Computed values

amorphous HfO$_2$ with 6.7 OH/nm², (cyclopentadienyl)tris(dimethylamido)hafnium adsorbed on a full inhibitor layer of octylphosphonic acid (bound by OctPO3H2 + OH* → PC8H17O3* + H* + H2O; 5.0 per nm²), supercell area of 1.19 nm² / transition-state theory on optB88-vdW//r2SCAN+rVV10 (remark: not checked against measurements; one patch of a glass that a learned potential made; the reference layer relaxed to a lower form; with estimated vibrations) / 150 °C rate constant for desorption as the intact molecule, as log10(k/s⁻¹): 10.1 / 250 °C rate constant for desorption as the intact molecule, as log10(k/s⁻¹): 11.8 / 350 °C rate constant for desorption as the intact molecule, as log10(k/s⁻¹): 13.0